Simulation summary

With PBE0-D3(BJ), we obtain for the gas-phase reaction Mo(NH2)4 → Mo(NH2)3 + NH2 a d(Mo-N) to the leaving ligand in the reactant of 1.925 Å, a summed Wiberg-Mayer bond order to the departing ligand of 1.08, a relaxed bond force constant k_relaxed for the bond that dissociates of 348 N/m, a q_Bader(leaving ligand) in the reactant of -0.50 e and an electronic dissociation energy to unrelaxed fragments of 388 kJ mol⁻¹.
Calculations on the gas-phase reaction Mo(NMe2)5 → Mo(NMe2)4 + NMe2 with PBE0-D3(BJ) yield a d(Mo-N) to the leaving ligand in the reactant of 2.013 Å, a summed Wiberg-Mayer bond order to the departing ligand of 0.86, a relaxed bond force constant k_relaxed for the bond that dissociates of 257 N/m, a q_Bader(leaving ligand) in the reactant of -0.47 e and an electronic dissociation energy to unrelaxed fragments of 308 kJ mol⁻¹.
With PBE0-D3(BJ), we obtain for the gas-phase reaction MoF5(NH2) → MoF5 + NH2 a d(Mo-N) to the leaving ligand in the reactant of 1.913 Å, a summed Wiberg-Mayer bond order to the departing ligand of 1.18, a relaxed bond force constant k_relaxed for the bond that dissociates of 394 N/m, a q_Bader(leaving ligand) in the reactant of -0.23 e and an electronic dissociation energy to unrelaxed fragments of 324 kJ mol⁻¹.